When V5CoPt4(110) (P4/mmm) (5.6 Å slab) is calculated with r2SCAN, the density of states N(E) averaged over approximately E_F ± 0.2 eV is 1.067 states/eV per atom.
When a 2D slab of In2SSe2 is calculated with LAK, the VBM depth below vacuum is 6.6 eV.